With r2SCAN meta-GGA, we obtain for a Si dangling bond (backed by three N) with B in place of the Si near the interface of Si3N4 on the polar faces of Al0.25Ga0.75N (5.1 Å into the amorphous Si3N4 from interface 2, the N face, (000-1), of Al0.25Ga0.75N against Si3N4) (remark: one site in one model; not checked against measurements) a passivation reaction energy (negative if exothermic) exchanging atoms with α-rhombohedral B and Si (Fermi level at mid-gap of Al0.25Ga0.75N) of -1.35 eV.